Calculated properties

formula & space group & case & functional & result \\
\hline
AgNCO & R-3 & point defect P_N, 1 in 6 & HSE06 & a-axis length 16.36 Å; cell length c 5.825 Å; mean distance between the dopant and its 2 nearest neighbours 1.545 Å; volumetric strain based on volume per atom 4.868 % \\
La3AgN & Cmcm & - & PBEsol & a-axis length 3.689 Å; b lattice parameter 13.45 Å; cell length c 10.01 Å \\